Computed values

Crystal	Symmetry	Case	Functional	Remark	Result
C	No. 227	relaxed [100] tensile loading at a fixed hydrostatic pressure of 8 GPa, with the pressurized crystal as the stress and strain reference	r2SCAN	-	transverse strain along [010] at 1% tensile strain -0.1 %; transverse strain along [010] at 2.5% tensile strain -0.2 %; transverse strain along [010] at 5% tensile strain -0.4 %; transverse strain along [010] at 7.5% tensile strain -0.5 %; transverse strain along [010] at 10% tensile strain -0.6 %; transverse strain along [010] at 12.5% tensile strain -0.6 %
Ru	No. 194	tensile loading in the [10-11] direction, uniaxial stress state	r2SCAN	-	transverse strain along [-12-10] at 10.6% tensile strain -1.8 %; transverse strain along [-12-10] at 11.2% tensile strain -1.9 %; transverse strain along [-12-10] at 12.5% tensile strain 1.0 %
Ir	Fm-3m	in tension along [221], other stresses relaxed	r2SCAN	past the first instability in r2SCAN	transverse strain along [1-10] at 7.5% tensile strain -1.0 %; transverse strain along [1-10] at 8.8% tensile strain -1.2 %; transverse strain along [1-10] at 10% tensile strain -1.4 %; transverse strain along [1-10] at 11.2% tensile strain -1.6 %; transverse strain along [1-10] at 12.5% tensile strain -1.8 %
Si	No. 227	ordered alloy with Al substituting for 1 of 16 Si atoms, Si₁₅Al (F-43m), uncharged cell, stretched in the [111] direction with all other strains free to relax	r2SCAN	-	lateral strain normal to both the tensile axis and [1-10] at 15% elongation -2.2 %; lateral strain normal to both the tensile axis and [1-10] at 17.5% elongation -2.3 %; lateral strain normal to both the tensile axis and [1-10] at 18.8% elongation -2.4 %; lateral strain normal to both the tensile axis and [1-10] at 20% elongation -2.5 %; lateral strain normal to both the tensile axis and [1-10] at 21.2% elongation -2.6 %; lateral strain normal to both the tensile axis and [1-10] at 22.5% elongation -2.6 %
InP	No. 216	relaxed [100] tensile loading at a fixed hydrostatic pressure of 8 GPa, with the pressurized crystal as the stress and strain reference	r2SCAN	past the first instability in r2SCAN	transverse strain along [010] at 20% tensile strain -6.6 %; transverse strain along [010] at 22.5% tensile strain -7.1 %; transverse strain along [010] at 25% tensile strain -7.7 %; transverse strain along [010] at 27.5% tensile strain -8.3 %; transverse strain along [010] at 30% tensile strain -9.1 %; transverse strain along [010] at 32.5% tensile strain -10.1 %
NbLiO₃	No. 161	LiNbO₃-type, uniaxial compression along [0001], other stress components relaxed	r2SCAN	past the first instability in r2SCAN	transverse strain ε⊥ orthogonal to [2-1-10] and the load under an applied compressive strain of 27% 5.3 %; transverse strain ε⊥ orthogonal to [2-1-10] and the load under an applied compressive strain of 28% 5.2 %; transverse strain ε⊥ orthogonal to [2-1-10] and the load under an applied compressive strain of 28.5% 5.2 %; transverse strain ε⊥ orthogonal to [2-1-10] and the load under an applied compressive strain of 29% 5.2 %; transverse strain ε⊥ orthogonal to [2-1-10] and the load under an applied compressive strain of 29.5% 5.1 %; transverse strain ε⊥ orthogonal to [2-1-10] and the load under an applied compressive strain of 30% 5.1 %
TaN	No. 187	isostructural with WC, tensile axis [0001], superposed isotropic tensile stress held at 2 GPa, remaining stresses relaxed, stress and strain with respect to the hydrostatically expanded crystal	r2SCAN	past the first instability in r2SCAN	lateral strain normal to both the tensile axis and [2-1-10] at 17.5% elongation -1.6 %; lateral strain normal to both the tensile axis and [2-1-10] at 20% elongation -1.7 %; lateral strain normal to both the tensile axis and [2-1-10] at 22.5% elongation -1.7 %; lateral strain normal to both the tensile axis and [2-1-10] at 25% elongation -1.7 %; lateral strain normal to both the tensile axis and [2-1-10] at 27.5% elongation -1.7 %; lateral strain normal to both the tensile axis and [2-1-10] at 30% elongation -1.6 %
AlRu	No. 221	relaxed [111] tensile loading at a fixed hydrostatic pressure of 4 GPa, with the pressurized crystal as the stress and strain reference	r2SCAN	run without spin, though a magnetic state lies lower at the highest stress	transverse strain along [1-10] at 1% tensile strain -0.3 %; transverse strain along [1-10] at 2.5% tensile strain -0.6 %; transverse strain along [1-10] at 5% tensile strain -1.2 %; transverse strain along [1-10] at 7.5% tensile strain -1.9 %; transverse strain along [1-10] at 10% tensile strain -2.4 %; transverse strain along [1-10] at 12.5% tensile strain -3.1 %
Pt	No. 225	tensile loading in the [110] direction, uniaxial stress state	r2SCAN	a lower, probably false magnetic state was set aside	lateral strain normal to both the tensile axis and [001] at 1% elongation -0.3 %; lateral strain normal to both the tensile axis and [001] at 1.75% elongation -0.5 %; lateral strain normal to both the tensile axis and [001] at 2.1% elongation -0.6 %; lateral strain normal to both the tensile axis and [001] at 2.5% elongation -0.7 %; lateral strain normal to both the tensile axis and [001] at 3% elongation -0.8 %; lateral strain normal to both the tensile axis and [001] at 3.8% elongation -1.0 %
BAs	No. 216	tensile loading in the [110] direction, uniaxial stress state	r2SCAN	-	lateral strain normal to both the tensile axis and [001] at 30% elongation -0.2 %
NiSi	No. 62	isostructural with MnP, axes chosen so that b < a < c, pulled parallel to [101], only the axial stress nonzero	r2SCAN	-	lateral strain normal to both the tensile axis and [010] at 1% elongation 0.4 %; lateral strain normal to both the tensile axis and [010] at 2.5% elongation 0.9 %; lateral strain normal to both the tensile axis and [010] at 3.1% elongation 1.1 %; lateral strain normal to both the tensile axis and [010] at 3.8% elongation 1.4 %
Cu	No. 225	relaxed [111] tensile loading at a fixed hydrostatic pressure of 4 GPa, with the pressurized crystal as the stress and strain reference	r2SCAN	past the first instability in r2SCAN	transverse strain along [1-10] at 22.5% tensile strain -3.1 %; transverse strain along [1-10] at 25% tensile strain -3.3 %; transverse strain along [1-10] at 27.5% tensile strain -3.5 %; transverse strain along [1-10] at 30% tensile strain -3.7 %
TiSi₂	No. 70	C54, lattice parameters b < a < c, under purely uniaxial tensile stress in the [101] direction	r2SCAN	-	lateral strain normal to both the tensile axis and [010] at 15% elongation -4.6 %; lateral strain normal to both the tensile axis and [010] at 15.7% elongation -4.7 %; lateral strain normal to both the tensile axis and [010] at 16.2% elongation -4.9 %; lateral strain normal to both the tensile axis and [010] at 16.9% elongation -5.1 %; lateral strain normal to both the tensile axis and [010] at 17.5% elongation -5.3 %
Rh	No. 225	uniaxial tension along [111] superimposed on a constant hydrostatic tensile stress of 2 GPa, other stress components relaxed, stress and strain relative to the hydrostatic state	r2SCAN	run without spin, though a magnetic state lies lower at the highest stress; past the first instability in r2SCAN	transverse strain along [1-10] at 25% tensile strain -3.2 %
SrTiO3	Pm-3m	cubic perovskite structure, in tension along [111], other stresses relaxed	r2SCAN	in r2SCAN the structure is unstable, or nearly so, even before it's strained; run without spin, though a magnetic state lies lower at the highest stress	lateral strain normal to both the tensile axis and [1-10] at 30% elongation -4.4 %; lateral strain normal to both the tensile axis and [1-10] at 32.5% elongation -4.6 %; lateral strain normal to both the tensile axis and [1-10] at 35% elongation -4.7 %; lateral strain normal to both the tensile axis and [1-10] at 37.5% elongation -4.9 %; lateral strain normal to both the tensile axis and [1-10] at 40% elongation -5.0 %; lateral strain normal to both the tensile axis and [1-10] at 42.5% elongation -5.1 %
Mo	No. 229	tensile loading in the [110] direction, uniaxial stress state	r2SCAN	-	lateral strain normal to both the tensile axis and [001] at 1% elongation -0.5 %; lateral strain normal to both the tensile axis and [001] at 2.5% elongation -1.1 %; lateral strain normal to both the tensile axis and [001] at 5% elongation -2.0 %; lateral strain normal to both the tensile axis and [001] at 7.5% elongation -2.9 %; lateral strain normal to both the tensile axis and [001] at 10% elongation -3.7 %; lateral strain normal to both the tensile axis and [001] at 12.5% elongation -4.4 %
Ge	Fd-3m	ordered alloy with Sn on 1 of 2 Ge sites, neutral GeSn cell of symmetry F-43m, in tension along [111], other stresses relaxed	r2SCAN	-	lateral strain normal to both the tensile axis and [1-10] at 15% elongation -1.7 %; lateral strain normal to both the tensile axis and [1-10] at 17.5% elongation -2.0 %; lateral strain normal to both the tensile axis and [1-10] at 20% elongation -2.3 %; lateral strain normal to both the tensile axis and [1-10] at 22.5% elongation -2.5 %
GaN	No. 186	B4 phase, fixed isotropic pressure 8 GPa, tensile axis [0001], all other stresses relaxed, hydrostatic state as the reference for stress and strain	r2SCAN	-	transverse strain along [2-1-10] at 1% tensile strain -0.2 %; transverse strain along [2-1-10] at 2.5% tensile strain -0.5 %; transverse strain along [2-1-10] at 5% tensile strain -1.0 %; transverse strain along [2-1-10] at 7.5% tensile strain -1.3 %; transverse strain along [2-1-10] at 10% tensile strain -1.6 %; transverse strain along [2-1-10] at 12.5% tensile strain -1.7 %
AlNi	No. 221	[111] compression with full transverse and shear relaxation	r2SCAN	past the first instability in r2SCAN	lateral strain ε_lat parallel to [1-10] at 24% axial shortening 5.4 %; lateral strain ε_lat parallel to [1-10] at 26% axial shortening 6.0 %; lateral strain ε_lat parallel to [1-10] at 28% axial shortening 6.8 %; lateral strain ε_lat parallel to [1-10] at 30% axial shortening 7.5 %
AlN	No. 186	B4 structure, tensile axis ∥ [10-11], uniaxial stress state	r2SCAN	-	lateral strain normal to both the tensile axis and [-12-10] at 15% elongation -4.5 %; lateral strain normal to both the tensile axis and [-12-10] at 17.5% elongation -5.6 %; lateral strain normal to both the tensile axis and [-12-10] at 20% elongation -6.5 %; lateral strain normal to both the tensile axis and [-12-10] at 20.6% elongation -6.7 %; lateral strain normal to both the tensile axis and [-12-10] at 21.2% elongation -6.9 %; lateral strain normal to both the tensile axis and [-12-10] at 21.9% elongation -7.1 %
SiC	No. 186	4H, tensile loading ∥ [10-11], uniaxial stress state	r2SCAN	-	lateral strain normal to both the tensile axis and [-12-10] at 1% elongation -0.2 %; lateral strain normal to both the tensile axis and [-12-10] at 2.5% elongation -0.5 %; lateral strain normal to both the tensile axis and [-12-10] at 5% elongation -1.1 %; lateral strain normal to both the tensile axis and [-12-10] at 7.5% elongation -1.6 %; lateral strain normal to both the tensile axis and [-12-10] at 10% elongation -2.2 %; lateral strain normal to both the tensile axis and [-12-10] at 12.5% elongation -2.7 %
RuSi	No. 221	tensile loading in the [100] direction, uniaxial stress state	r2SCAN	-	lateral strain normal to both the tensile axis and [010] at 1% elongation -0.2 %; lateral strain normal to both the tensile axis and [010] at 2.5% elongation -0.5 %; lateral strain normal to both the tensile axis and [010] at 5% elongation -1.0 %; lateral strain normal to both the tensile axis and [010] at 7.5% elongation -1.6 %
W	Im-3m	under a constant hydrostatic pressure of 8 GPa, in tension along [111], other stresses relaxed, stress and strain counted from the hydrostatic state	r2SCAN	-	transverse strain along [1-10] at 1% tensile strain -0.3 %; transverse strain along [1-10] at 2.5% tensile strain -0.7 %; transverse strain along [1-10] at 5% tensile strain -1.5 %; transverse strain along [1-10] at 7.5% tensile strain -2.2 %; transverse strain along [1-10] at 10% tensile strain -2.8 %; transverse strain along [1-10] at 12.5% tensile strain -3.4 %
GaP	F-43m	in tension along [110], other stresses relaxed	r2SCAN	-	lateral strain normal to both the tensile axis and [001] at 15% elongation 0.1 %; lateral strain normal to both the tensile axis and [001] at 17.5% elongation 0.2 %; lateral strain normal to both the tensile axis and [001] at 20% elongation 0.3 %; lateral strain normal to both the tensile axis and [001] at 22.5% elongation 0.4 %; lateral strain normal to both the tensile axis and [001] at 25% elongation 0.4 %; lateral strain normal to both the tensile axis and [001] at 27.5% elongation 0.4 %